First-principles data

MACE-MPA-0 (machine-learned potential) predicts that Gd2BiO2 (I4/mmm) (+1% uniaxial strain along [001]) (remark: without LO-TO splitting) has a highest optical phonon frequency at Γ of 499 cm-1.
LDA predicts that antiperovskite Mg3NBi has a ΔEf of -0.7 eV atom⁻¹.